Calculated properties

- InGaAl2O6 (R3), Pb-for-Al substitution (Pb_Al) (site 2 of 2), 1 of 8 replaced: DFT-PBE (remark: doubtful: it includes the strain energy of another functional's geometry) substitution energy 6.61 eV
- rock-salt CsCl (Fm-3m): DFT-HSE06 calculated widest gap near the Fermi level 6.307 eV, calculated gap between filled and empty levels 6.307 eV; vs lab value: CsCl (CsCl type, Pm-3m): band gap 8.3 eV (mostly low-temperature values)
- Hf2Pd (110) surface (I4/mmm), t_film = 9.2 Å: DFT-PBEsol work function 3.98 eV
- VNiSi (110) surface (F-43m), t_film = 3.9 Å: DFT-PBE surface energy 1.95 J/m2